crystal & symmetry & system & functional & remark & CBM effective mass [m_0] & experiment \\
\hline
Ca$_2$BiInS$_5$ & No. 36 & at 2 GPa & DFT (r2SCAN) & - & 0.31 & - \\
C$_9$H$_8$BrNO$_2$ & No. 2 & at 2 GPa & r2SCAN+D3(BJ) & doubtful: the cell isn't fully relaxed & 5.84 & - \\
MgAl$_2$SiO$_6$ & No. 146 & - & DFT (r2SCAN) & - & 0.40 & - \\
SnHfBr$_6$ & No. 12 & - & r2SCAN+D3(BJ) & doubtful & 0.69 & - \\
HfTeSe$_4$ & No. 10 & - & DFT (LDA) & - & 0.16 & - \\
C$_{20}$H$_8$N$_2$S$_4$ & No. 4 & - & HSE12 & - & 4.30 & - \\
Cs$_2$La$_2$TeSe$_3$ & No. 156 & +3% biaxial strain in the (11-20) plane, other dimensions held & DFT (r2SCAN) & doubtful & 0.65 & - \\
Cs2KGaF6 & Fm-3m & - & DFT-PBEsol & - & 0.48 & - \\
ScGaN$_2$ & No. 156 & at 3 GPa & DFT-PBEsol & - & 0.22 & - \\
Cs$_2$HAuBr$_6$ & No. 139 & on the lattice of Cs2HAuI6 & hybrid DFT (HSE06) & - & 1.50 & - \\
Cs$_2$AuH$_5$ & No. 107 & -3% biaxial strain in the (001) plane, other dimensions held & MS2 & - & 0.73 & - \\
K$_6$H$_4$ClF & No. 12 & - & r2SCAN+D3(BJ) & - & 0.56 & - \\
C$_8$H$_4$Cr$_2$Te$_8$P$_2$ & No. 64 & - & mBEEF & doubtful & 0.61 & - \\
MgCdSeTe & R3m & - & HLE17 & - & 0.19 & - \\
AlPS$_2$Se$_2$ & No. 1 & - & DFT-PBEsol & - & 0.64 & - \\
chalcopyrite-type CuPN$_2$ & - & +1.6% biaxial strain in the (100) plane & TASK & - & 0.39 & - \\
In$_4$Al$_2$P$_5$As & No. 156 & -0.8% biaxial strain in the (0001) plane & DFT-PBEsol & - & 0.08 & - \\
SiO$_2$ (silicon dioxide) & No. 141 & - & optB88-vdW & - & 0.45 & SiO2 (amorphous): electron mass = 0.5 m_e (film, tunnelling effective mass, thermally grown thin oxide, Fowler-Nordheim tunnelling) \\
KNiO6I & P312 & +1.2% uniaxial strain along [0001] & DFT (LDA) & - & 2.97 & - \\
SrTiIrGa & No. 216 & - & SCAN & - & 0.92 & - \\
Ge$_2$H$_4$O$_2$SSe & No. 7 & - & DFT-PBEsol & - & 0.68 & - \\
AgH$_2$OCl & No. 51 & -2% biaxial strain in the (001) plane & DFT-PBEsol & - & 0.35 & - \\
CdGeGa2O5 & P3m1, No. 156 & - & rev-vdW-DF2 & - & 0.22 & - \\
C$_2$H$_8$ClNOGe & No. 2 & at 3 GPa & rev-vdW-DF2 & - & 1.17 & - \\